First-principles data

GW (G0W0@PBE) run on cubic CsPbBr3 (Pm-3m), at 1.5 GPa finished: calculated bandgap energy = 2.1 eV
DFT-r2SCAN run on tetragonal LuSi2NbO8 (#119) finished: calculated bandgap energy = 3.1 eV
PBE0 run on orthorhombic SiGe (#38), ε_biax = +2.4% in the (100) plane finished: calculated bandgap energy = 1.3 eV; vs experiment: Si0.5Ge0.5 (alloy, amorphous): optical gap = 1.45 eV (film, hydrogenated a-Si,Ge:H, about 50 at.% Ge, glow discharge, Tauc plot)
DFT-PBEsol run on monoclinic Ge5Se4Te (#12), at 2 GPa finished: calculated bandgap energy = 0.0 eV
HSE06@PBE run on orthorhombic NbTaNa2O6 (#25) finished: calculated bandgap energy = 3.9 eV
HSE06@PBE run on rhombohedral ZnMgGe2O6 (#146) finished: calculated bandgap energy = 4.9 eV
PBEsol0 run on layered hexagonal ScN finished: calculated bandgap energy = 2.1 eV; vs experiment: ScN (Fm-3m): band gap = 0.9 eV
DFT-PBE run on monoclinic ZrGeSi2O8 (#5), ε_biax = -3% in the (100) plane finished: calculated bandgap energy = 4.5 eV
r2SCAN+D3(BJ)-ATM run on tetragonal HgZnTe2 (#115) finished: calculated bandgap energy = 0.5 eV
DFT-PBE run on tetragonal SnGe3 (#115), +2% [110] uniaxial strain finished: calculated bandgap energy = 0.0 eV
DFT-r2SCAN run on monoclinic GeSi5N8 (#6) finished: calculated bandgap energy = 4.7 eV
HSE06@PBE run on Ga4AsP3 (P-43m), +1.2% uniaxial strain along [110] finished: calculated bandgap energy = 1.8 eV; vs experiment: GaP0.75As0.25 (alloy, F-43m): band gap = 2.12 eV (300 K, indirect, single-crystal epitaxial film, optical measurement)
DFT-PBE run on trigonal SiGe3 (#156), ε_biax = +3% in the (0001) plane finished: calculated bandgap energy = 0.0 eV
HSE06@PBE run on monoclinic ZnCdCl2Br2 (#8), ε_biax = +2% in the (100) plane finished: calculated bandgap energy = 4.1 eV
SCAN run on monoclinic PdMn (#12) finished: calculated bandgap energy = 0.0 eV; vs experiment: PdMn (P4/mmm): band gap = 0 eV (metallic, no gap)
TPSS run on Na2PtC2 (P-3m1) finished: calculated bandgap energy = 0.3 eV